DFT results

MgGeAs2 (P212121) by r2SCAN+rVV10 => net magnetization 0.0 μB/atom